With HSE06 ΔSCF on r2SCAN geometries, we obtain for a Ga atom (with a share of the trapped electrons; neighbours O at 1.92, 1.93, 1.97 and 2.11 Å; nearest metal Ga at 2.50 Å; 1.78 Å from the defect) at an O vacancy holding one H (charge -1; as H on metal; the missing O was bonded to 3 Ga; nearest metals Ga at 1.8 Å, Ga at 1.8 Å, Ga at 2.0 Å, Ga at 3.3 Å and Ga at 3.6 Å) in amorphous In-Ga oxide (In:Ga = 1:5) (remark: not checked against measurements; a learned potential made the glass; metals trap two of the electrons, and in HSE06 such forms are almost never as stable as charge +1; without the cell's charged background, about 0.2 eV higher per unit of positive charge) a ΔBE(Ga 2p) relative to the Ga mean in the defect-free film of -0.90 eV.
Calculations on the reaction Ru(CH2CHCHCH2)(PhEt)* → Ru(CH2CHCHCH2)* + PhEt* on Ru(0001) precovered with 10.1 H per nm² (1.59 nm² cell, PhEt: ethylbenzene) with rev-vdW-DF2 (remark: the search may have missed a lower arrangement of the layer) yield a TS Ru···C distance (bond cleavage) of 2.94 Å, an absolute value of the transition-state imaginary frequency, frozen slab of 64 cm-1 and a q_Bader(ads) at the TS of -0.22 e.
With r2SCAN+rVV10, we obtain for a surface O atom (bonded to 2 Hf; level with the adsorbate-free surface's top heavy atom) beside intact adsorbed SiMe2(NMe2)2 on bare m-HfO2(001) surface (adsorbed at a surface density of 0.95 × 10¹⁴ per cm²) (remark: the surface is metastable, as it has a lower form; a bond of the surface opens) a smallest bond length d(O–Hf) of 1.95 Å and a maximum bond distance r_max(O–Hf) of 2.03 Å.
Calculations on an ordered monolayer of the sulfonic acid C6H6O3S (R-SO3H → RSO3* + ½ H2, R = phenyl) on bare (110) surface of NiAl with rev-vdW-DF2 (remark: not checked against measurements; a small difference, which magnifies errors) yield a ΔE_rxn per additional molecule for a coverage change from 3.46 to 4.33 nm⁻² (exothermic if negative) of -0.8 eV.
Calculations on the gas-phase abstraction TiCpCl3 + GeH3 → TiCpCl2 + GeH3Cl with ωB97M-V//ωB97X-D3(BJ) (remark: this method missed its lab check on transition metals' reaction enthalpies) yield a reaction enthalpy ΔH_r (298 K) of -82.6 kJ mol⁻¹, a Δ_rG(100 °C, 1 bar) of -84.2 kJ mol⁻¹, a Δ_rG(200 °C, 1 bar) of -84.3 kJ mol⁻¹, a Δ_rG(300 °C, 1 bar) of -84.3 kJ mol⁻¹ and a Δ_rG(400 °C, 1 bar) of -84.3 kJ mol⁻¹.
Calculations on a surface Ti atom (bonded to 8 Si, and to O of the adsorbate; level with the adsorbate-free surface's top heavy atom; one of 2 alike) beside intact adsorbed SO2 on bare C54-TiSi2(001) (coverage 0.64 per nm²) with RPBE ΔSCF on r2SCAN+rVV10 geometries (remark: its lab check passed, but had no case like this; the thin slab distorts; the surface is metastable, as it has a lower form; its calibration, in a metal, may not carry over; at best metastable, as a reacted form is lower) yield a binding energy of the Ti 2p3/2 photoemission line (zero at the Fermi level, calibrated using one measured line) of 453.90 eV.
With r²SCAN, we obtain for a Ga atom (bonded to 4 O; 3.88 Å from the defect) at an O vacancy with one H 2.6 Å away (charge -1; as H on metal; the missing O was bonded to 3 In; the metals nearest to the vacant site are In at 1.5 Å, In at 2.0 Å, In at 2.3 Å, Ga at 3.1 Å and Zn at 3.2 Å) in amorphous In-Ga-Zn oxide (In:Ga:Zn = 2:3:1) (remark: such values missed their lab check; a learned potential made the glass; metals trap two of the electrons, and in HSE06 such forms are almost never as stable as charge +1) a gallium-71 quadrupolar coupling C_Q of 16.1 MHz and an electric-field-gradient (EFG) asymmetry η of 0.76.
With r2SCAN+rVV10, we obtain for the reaction O(surface) + 2 HCl(g) → 2 Cl(surface) + H2O(g) on initially bare α-Al2O3(1-102), after replacing 6.6 O per nm² by 2 Cl each (1.22 nm² cell) (remark: not checked against measurements; a rebuilt layer, which a real surface needn't reach) a coverage-averaged reaction energy, 0 → this coverage of -0.64 eV and a mean reaction energy between 4.1 nm⁻² and this coverage of 0.23 eV.
Calculations on a pair made of a Hf-on-Al substitution and a Sc-on-Al substitution in aluminium nitride (AlN) (charge -1, spin 1, about Cs symmetry, nucleus: Al with 4 N at 1.80 to 1.91 Å, 3.2 Å from the atom with the most spin, mean of 2 alike) with HSE06 (remark: the isotropic part lacks core polarization) yield a ²⁷Al isotropic hyperfine coupling constant of 13.3 MHz and an axial part b of the aluminum-27 hyperfine interaction (A∥ = A_iso + 2b) of 0.76 MHz.
With r2SCAN-D4/SMD//B3LYP-D4 with no outer waters, we obtain for the aqueous conversion of [Zr(C6H5O)(OH)(H2O)6]²⁺ (dodecahedral, singlet, ligand bound by 1 phenolic O) to [Zr(C6H5O)(OH)(H2O)4]²⁺ (octahedral, singlet, ligand bound by 1 phenolic O) (balanced by liquid water; ligand, in any protonation state: phenolate) (remark: not checked against measurements) a standard Gibbs energy change (ΔG°, 25 °C) of 4.7 kJ mol⁻¹.
With HSE06, we obtain for a Sc-on-Zr substitution in monoclinic zirconium(IV) oxide (spin state with total moment 2 μB for defect charge +1 and 1 μB for defect charge 0, metastable form of the defect at charge 0) (remark: the same atoms are lower as another defect; from an extrapolated curve; such values missed their lab check) a Franck–Condon energy E_FC in final charge state +1, from the ground-state geometry of initial charge state 0 of 1.08 eV and a S (q = +1, from the q = 0 geometry) of 29.
With r²SCAN, we obtain for O-vacancy defect near the interface between SiO2 and GaN(1-100) (2-coordinated site (all Si) in amorphous SiO2, 1.5 Å away from interface 1) (remark: one site in one model; one charge is only metastable; the defect moves or rebonds away from this site; a nearby site is lower; a lower state of another sort isn't counted; the same calculation in HSE06 missed its lab check) a thermodynamic charge-state transition energy (+2/+1) from the valence band top of GaN of 3.56 eV.